First-principles data

formula  symmetry  functional  result
GaPtBa₂  R3m, rhombohedral  r2SCAN+rVV10  real permittivity ε′ at 633 nm -6.2; imaginary dielectric function ε_2(633 nm) 9.6
BaCuPO₄F  P2₁2₁2₁, orthorhombic  r²SCAN  electron effective mass along [010] 8.3 m₀
RhSr₄Cl₃  P2/c, monoclinic  HSE06  calculated E_gap 0.00 eV
Os₂Ti₅  R3̄m, rhombohedral  r²SCAN  volume-normalized absorption cross section of a small nanosphere in water (400–700 nm) 7.4 μm²/μm³; volume-normalized absorption cross section of a small nanosphere in water (700–1350 nm) 4.6 μm²/μm³
FeBa₂O₄  Pnma, orthorhombic  r2SCAN+U  max. atomic-sphere spin moment m_s 2.99 μB; altermagnetic stabilisation energy, min E_other − min E_AM -11 meV per magnetic atom
Co2VTe6  C2/m  r2SCAN+rVV10  principal component of the electric field gradient at the cobalt site 1.55 ×10²¹ V/m²; asymmetry parameter of the electric field gradient at Co 0.39; magnitude of C_Q(Co) 15.7 MHz; highest zero-field quadrupole resonance frequency of the Co nuclei 3.32 MHz; principal component of the electric field gradient at the vanadium site -2.97 ×10²¹ V/m²; asymmetry parameter of the electric field gradient at V 0.86
Ti2PdAl8  P4/mmm  r²SCAN  lightness (L*) 77; CIE a* 1; yellowness (b*) -1; metric chroma C*_ab 1
MoCr2Rh5  I4/mmm  r²SCAN  Fermi-level DOS projected onto Mo 4d orbitals (per eV per Mo atom) 1.23; Fermi-level DOS projected onto Cr 3d orbitals (per eV per Cr atom) 0.85; Fermi-level DOS projected onto Rh 4d orbitals (per eV per Rh atom) 0.71
Zn₂Mg₉Y  I4₁/amd, tetragonal  r²SCAN  lightness (L*) 89; CIE a* 0.00; yellowness (b*) -1; metric chroma C*_ab 1
PdVNb₆  I4/mmm, tetragonal  r²SCAN  principal component of the electric field gradient at the vanadium site -6.45 ×10²¹ V/m²; asymmetry parameter of the electric field gradient at V 0.04; magnitude of C_Q(V) 8.11 MHz; highest zero-field quadrupole resonance frequency of the V nuclei 1.74 MHz; principal component of the electric field gradient at the palladium site -1.49 ×10²¹ V/m²; asymmetry parameter of the electric field gradient at Pd 0.04
chiolite-type Cr₃Na₅F₁₄  -  r2SCAN+U shifted to the HSE06 gap  real part of the refractive index for E ∥ a at 589 nm 1.46; index of refraction for b-polarized light (589 nm) 1.46; refractive index at 589 nm normal to the ab plane 1.47
Sr₂P₂Se₆  P2₁/c, monoclinic  r2SCAN+rVV10  average net Bader charge per Sr atom 1.54 e; average net Bader charge per P atom 0.41 e; average net Bader charge per Se atom -0.65 e